compound & theory & d(ad–Cu), shortest, most stable site [Å] & adsorption height at the most stable site, measured from the clean surface's topmost atom [Å] & q_Bader at the most stable adsorption site [e] & unsigned Hirshfeld spin moment of the adatom in its ground-state adsorption site [μ_B] \\
\hline
Cl monomer on Cu(110) & r2SCAN+rVV10 & 2.25 & 1.96 & -0.58 & 0.00 \\